Q: What does PBEsol on r2SCAN geometries give for an extra Ru atom in amorphous MgSiO3 (mean over cells' lowest sites) (remark: not checked against measurements; a learned potential made the glass)?
A: The (3+/2+) triple donor level above the valence band is 1.25 eV and the (2+/1−) transition level above the valence band is 2.03 eV.

Q: What does DD-RSH-CAM give for the point defect Au_W in tungstenite (WS₂) (P6₃/mmc) (remark: spin-orbit coupling matters here, and is left out; less sure for a partly filled d or f shell)?
A: The acceptor ionization energy (0/1−) is 0.46 eV and the (0/1−) acceptor level below the conduction band is 1.15 eV.

Task: estimate the DD-RSH-CAM result for the point defect Bᵢ in corundum-type Ga₂O₃ (remark: a lower state may be missing; the host's gap may be too wide; this method missed its lab check).
Answer: (3+/1+) transition level above the valence band 5.35 eV and (3+/1+) transition level below the conduction band 0.55 eV

Q: What does HSE06 give for a single O atom adsorbed on free-standing pentagonal PdSe₂ monolayer (remark: depends on the cell's size; the carrier is lower when delocalised; such values missed their lab check)?
A: The (1+/0) donor level above the valence band is -0.47 eV, the donor ionization energy (1+/0) is 2.68 eV and the (+1/0) transition level referenced to vacuum is -6.44 eV.

Q: What does r²SCAN give for the Zn_Si-B_Si complex in diamond cubic Si (Fd-3m) (in its lowest form at each charge) (remark: the pair may not be bound)?
A: The (1−/2−) double acceptor level above the valence band is 0.58 eV, the dε(-1/-2)/dP, referenced to the VBM is -30 meV/GPa and the pressure coefficient of E_C − ε(-1/-2) is 13 meV/GPa.

Q: What does G₀W₀@r2SCAN + r2SCAN relaxation energies give for the point defect Co_Ti in cubic SrTiO₃ (Pm-3m) (remark: less sure for a partly filled d or f shell; the host's gap is unsure; not converged with the cell's size; not checked against measurements)?
A: The acceptor ionization energy (0/1−) is 0.94 eV.

Task: estimate the DD-r2SCAN result for the N_O-Mg_Hf complex in monoclinic HfO₂ (P2₁/c) (in its lowest form at each charge) (remark: its two charges lie on unlike sites or axes; not checked against measurements).
Answer: (1+/0) donor level above the valence band 2.46 eV, dε(+1/0)/dP, referenced to the VBM -6 meV/GPa and pressure coefficient of E_C − ε(+1/0) 13 meV/GPa

Task: estimate the DD-PBE0 on r2SCAN geometries result for amorphous Al₂O₃ with one added Co atom (mean over cells' lowest sites) (remark: not checked against measurements; a learned potential made the glass).
Answer: (2+/1+) double donor level above the valence band 5.04 eV and (1+/1−) transition level above the valence band 5.72 eV

Q: What does HSE06 give for interstitial F in cubic BAs (F-43m) (remark: a lower state may be missing; this method missed its lab check)?
A: The (1+/0) donor level above the valence band is 0.77 eV, the donor ionization energy (1+/0) is 1.06 eV, the acceptor ionization energy (0/1−) is 1.06 eV and the (0/1−) acceptor level below the conduction band is 0.77 eV.

Task: estimate the DD-RSH-CAM result for the point defect Zn_Y in bixbyite Y₂O₃ (on the 24d site with 6 O neighbours at a mean 2.28 Å) (remark: a charge may not be stable; the host's gap may be too wide; this method missed its lab check).
Answer: acceptor ionization energy (0/1−) 2.39 eV and (0/1−) acceptor level below the conduction band 4.69 eV

Task: estimate the DD-RSH-CAM result for the point defect P_O in rutile SnO₂ (P4₂/mnm) (remark: the host's gap may be too wide; this method missed its lab check).
Answer: (1+/0) donor level above the valence band 3.71 eV, donor ionization energy (1+/0) 0.43 eV, acceptor ionization energy (0/1−) 3.99 eV and (0/1−) acceptor level below the conduction band 0.15 eV

Task: estimate the HSE06 result for atomic gold adsorbed on suspended monolayer 2H-MoS₂ subjected to 2% equibiaxial tension (remark: such values missed their lab check).
Answer: (1+/0) donor level above the valence band 0.67 eV, donor ionization energy (1+/0) 1.09 eV and (+1/0) transition level referenced to vacuum -5.61 eV

Task: estimate the HSE06 on r2SCAN geometries result for interstitial Li in a-SiCN:H with 39 at.% H (mean over cells' lowest sites) (remark: not checked against measurements; the glass is a bond-switching model; charge or spin leaves the guest in some cells).
Answer: (1+/0) donor level above the valence band 3.40 eV

Q: What does r2SCAN+rVV10 on r2SCAN geometries give for an interstitial K in porous organosilicate glass (SiCOH) (methyl:Si ratio 2:3) (mean over cells' lowest sites) (remark: not checked against measurements; the glass is a bond-switching model; charge or spin leaves the guest in some cells)?
A: The (1+/0) donor level above the valence band is 5.30 eV.

Task: estimate the dielectric-dependent range-separated hybrid r2SCAN result for nitrogen interstitial embedded in the layer of an unsupported 2H-MoTe₂ monolayer (remark: the defect holds the carrier little better than the perfect sheet does; the same atoms are lower as another defect; a charge is only barely stable; such values missed their lab check).
Answer: acceptor ionization energy (0/1−) 1.80 eV, (0/1−) acceptor level below the conduction band 0.10 eV and (0/-1) transition level referenced to vacuum -3.60 eV

Task: estimate the r²SCAN result for the point defect Pt_Ga in wurtzite GaN (in its lowest form at each charge) (remark: not checked against measurements).
Answer: (1+/0) donor level above the valence band 0.64 eV, dε(+1/0)/dP, referenced to the VBM 2 meV/GPa and pressure coefficient of E_C − ε(+1/0) 33 meV/GPa

Task: estimate the HISS result for the point defect Se_O in InGaZnO₄ (P2/m) (with its cations ordered, on the O site with 1 Ga + 3 In neighbours at a mean 2.15 Å, net spin 0 μB at charge +6 and 1 μB at charge +5, in a metastable form at charge +6) (remark: it has rearranged away from the named sites; the same atoms are lower as another defect; one charge is never the lowest (negative U); an unsure charge correction; this method missed its lab check).
Answer: (6+/5+) transition level above the valence band 1.59 eV and (6+/5+) transition level below the conduction band 2.46 eV

Task: estimate the DD-r2SCAN result for the point defect Hg_Al in wurtzite AlN (in its lowest form at each charge) (remark: not checked against measurements).
Answer: acceptor ionization energy (0/1−) 1.73 eV, dε(0/-1)/dP, referenced to the VBM 3 meV/GPa and pressure coefficient of E_C − ε(0/-1) 41 meV/GPa

Q: What does r²SCAN give for interstitial K in α-quartz SiO2 (P3221) (net spin 0 μB at charge +1 and 1 μB at charge 0) (remark: one charge is never the lowest (negative U); this method missed its lab check)?
A: The (1+/0) donor level above the valence band is 6.51 eV and the donor ionization energy (1+/0) is 0.09 eV.

Task: estimate the DD-RSH-CAM result for the point defect C_O in ferroelectric LiTaO₃ (R3c).
Answer: (4+/2−) transition level above the valence band 4.37 eV and (4+/2−) transition level below the conduction band 2.25 eV

Q: What does G₀W₀@r2SCAN + r2SCAN+rVV10 relaxation energies give for the point defect F_Te in zinc-blende ZnTe (remark: spin-orbit coupling matters here, and is left out; not converged with the cell's size; not checked against measurements)?
A: The (1+/1−) transition level above the valence band is 1.51 eV.

Task: estimate the r2SCAN+rVV10 result for In on B's site beside a vacancy of N in free-standing monolayer h-BN (remark: such values missed their lab check).
Answer: (1+/0) donor level above the valence band 1.04 eV, (+1/0) transition level referenced to vacuum -5.00 eV, acceptor ionization energy (0/1−) 2.95 eV and (0/-1) transition level referenced to vacuum -3.10 eV

Q: What does DD-RSH-CAM give for the point defect Ni_Ge in GeSi₃ (P-4m2) (an ordered alloy) (remark: less sure for a partly filled d or f shell; a charge may not be stable; this method missed its lab check)?
A: The (1−/2−) double acceptor level above the valence band is 0.87 eV and the (1−/2−) double acceptor level below the conduction band is 0.03 eV.

Q: What does r2SCAN with HSE06 band edges + a polaron self-interaction correction give for C on Zr's site in HfZrO4 (P-1) (an ordered alloy) (remark: the host's gap may be too narrow; the carriers probably lie mostly on the host's atoms)?
A: The (1+/0) donor level above the valence band is 0.95 eV and the donor ionization energy (1+/0) is 4.43 eV.